Computed values

Task: estimate the HSE06 hybrid DFT result for Ge1 O6 Tc2 (C2/m).
Answer: formation enthalpy -1.53 eV per atom